Crystal & Space group & Case & lab value & Functional & Remark & Ionisation energy [eV] \\
\hline
alpha-cristobalite SiO₂ & P4₁2₁2 & (001) slab, 5.3 Å slab & SiO2 (amorphous): ionisation energy = 9.4 eV & HSE06@PBE & - & 8.98 \\
Al₂In₃P₂As₃ & R3m & (11-20) slab, 4.1 Å slab & - & HSE & - & 5.91 \\
AlSe & C2/m & freestanding sheet, 1-layer & - & PBEsol+D3(BJ) & - & 5.00 \\
GeSb₂Se₄ & R3m & freestanding sheet, 1-layer & - & AM05 & doubtful & 4.81 \\